Formula  Space group  Theory  Density [g/cm³]  Mean nearest-neighbor separation [Å]  Unit cell dimension a [Å]  c-axis length [Å]  Mean distance between the lead site and the 6 closest atoms [Å]
Pb₃SSe₂  P-3m1  GGA-PBE  7.766  3.057  4.340  10.64  3.070